Calculated properties

[DFT-r2SCAN] a-InGaZnO4 (cooling rate 270 K/ps), Ga atom (bonded to 4 O; 3.25 Å from the defect) at an O vacancy holding two H (charge 0; as two H on metals; the missing O was bonded to 1 In, 1 Ga and 2 Zn; nearest metals Ga at 1.8 Å, Zn at 2.0 Å, In at 2.2 Å, Zn at 2.3 Å and In at 3.6 Å) (remark: such values missed their lab check; a learned potential made the glass): NQCC C_Q for Ga-71 = 21.5 MHz, asymmetry parameter of the nuclear quadrupole interaction = 0.71
[DFT-r2SCAN] amorphous Ga2O3, Ga atom (bonded to 5 O; 3.58 Å from the defect) at interstitial H (charge -1; as a hydroxyl; nearest metals Ga at 2.3 Å, Ga at 2.5 Å, Ga at 2.6 Å, Ga at 2.9 Å and Ga at 3.2 Å) (remark: such values missed their lab check; a learned potential made the glass; metals trap two of the electrons, and in HSE06 such forms are almost never as stable as charge +1; includes a lasting rearrangement of the glass): NQCC C_Q for Ga-71 = -5.8 MHz, asymmetry parameter of the nuclear quadrupole interaction = 0.42
[DFT-r2SCAN] amorphous In-Ga-Zn oxide (In:Ga:Zn = 2:2:1), Ga atom (bonded to 4 O at 1.84 to 1.86 Å), defect-free, quenched sample 5 (remark: such values missed their lab check; a learned potential made the glass): NQCC C_Q for Ga-71 = -7.0 MHz, asymmetry parameter of the nuclear quadrupole interaction = 0.38
[DFT-r2SCAN] amorphous In-Ga-Zn oxide (In:Ga:Zn = 1:3:2), Ga atom (bonded to 4 O; 2.78 Å from the defect) at an O vacancy (charge +2; the missing O was bonded to 1 Ga and 2 Zn; nearest metals Zn at 2.4 Å, Zn at 2.6 Å, Ga at 2.8 Å, Ga at 3.4 Å and Ga at 3.4 Å) (remark: such values missed their lab check; a learned potential made the glass): NQCC C_Q for Ga-71 = 32.5 MHz, asymmetry parameter of the nuclear quadrupole interaction = 0.76
[HSE06 on r2SCAN geometries] non-crystalline In–Ga–Zn oxide with [In]:[Ga]:[Zn] = 2:1:1, Ga atom (bonded to 5 O at 1.85 to 2.32 Å), defect-free quenched configuration #1 (remark: such values missed their lab check; a learned potential made the glass): NQCC C_Q for Ga-71 = -18.9 MHz
[r2SCAN with semicore states] non-crystalline In–Ga–Zn oxide with [In]:[Ga]:[Zn] = 1:1:4, Ga atom (bonded to 4 O at 1.83 to 1.87 Å), defect-free quenched configuration #2 (remark: such values missed their lab check; a learned potential made the glass): NQCC C_Q for Ga-71 = 15.8 MHz
[LAK on r2SCAN geometries] non-crystalline In–Ga–Zn oxide with [In]:[Ga]:[Zn] = 1:2:1, Ga atom (bonded to 4 O; 2.87 Å from the defect) at an O vacancy holding one H (charge +1; as H on metal; the missing O was bonded to 1 In, 2 Ga and 1 Zn; nearest metals Zn at 1.9 Å, In at 2.0 Å, Ga at 2.4 Å, Ga at 2.9 Å and Ga at 3.2 Å) (remark: such values missed their lab check; a learned potential made the glass; includes a lasting rearrangement of the glass): NQCC C_Q for Ga-71 = 17.9 MHz
[r2SCAN with semicore states] non-crystalline In–Ga–Zn oxide with [In]:[Ga]:[Zn] = 2:1:2, Ga atom (bonded to 4 O at 1.82 to 1.88 Å) (the lower in coupling of 2 such), defect-free quenched configuration #1 (remark: such values missed their lab check; a learned potential made the glass): NQCC C_Q for Ga-71 = -18.4 MHz
[LAK on r2SCAN geometries] non-crystalline In–Ga–Zn oxide with [In]:[Ga]:[Zn] = 1:1:2, Ga atom (bonded to 4 O; 2.64 Å from the defect) at an O vacancy (charge +2; the missing O was bonded to 1 Ga and 2 Zn; nearest metals Zn at 1.9 Å, Zn at 2.1 Å, Ga at 2.6 Å, Ga at 3.1 Å and Zn at 3.2 Å) (remark: such values missed their lab check; a learned potential made the glass): NQCC C_Q for Ga-71 = 19.7 MHz
[HSE06 on r2SCAN geometries] gallium zinc oxide (amorphous, 1 Ga per 1 Zn), Ga atom (bonded to 5 O; 3.72 Å from the defect) at interstitial H (charge +1; as a hydroxyl; nearest metals Ga at 2.4 Å, Ga at 2.4 Å, Ga at 2.9 Å, Ga at 3.1 Å and Ga at 3.7 Å) (remark: such values missed their lab check; a learned potential made the glass): NQCC C_Q for Ga-71 = -10.1 MHz